Calculated properties

Calculations on the reaction Ru(tmm)(CO)3 → C7H5O3Ru* + H* (by C-H scission; Ru(tmm)(CO)3 = tricarbonyl(trimethylenemethane)ruthenium) at a full inhibitor layer of butanal (bound by butanal → C4H7O* + ½ H2; 5.9 per nm²) on Mo(110) (clean surface) (1.54 nm² cell) with r2SCAN+rVV10 (remark: an unconfirmed saddle; the inhibitors move aside, over an unknown barrier) yield a Bader charge on the reacting Mo atom in the transition state of 0.33 e, a Bader charge on the reacting C atom in the transition state of -0.40 e and a Bader charge on the reacting H atom in the transition state of -0.16 e.